At the r2SCAN ΔSCF level, an O atom (of a hydroxyl; neighbours In at 2.10 Å (which has 6 O), In at 2.23 Å (4 O); H at 0.974 Å; 0.97 Å from the defect) at interstitial H (charge -1; as a hydroxyl; nearest metals In at 2.6 Å, In at 2.7 Å, In at 2.9 Å, Ga at 3.1 Å and In at 3.3 Å) in amorphous InGaZnO4 of low density (5.53 g/cm³) (remark: a learned potential made the glass; metals trap two of the electrons, and in HSE06 such forms are almost never as stable as charge +1; without the cell's charged background, about 0.2 eV higher per unit of positive charge) shows a core-level O 1s binding-energy shift (relative to its element's mean in the defect-free film) of 0.38 eV.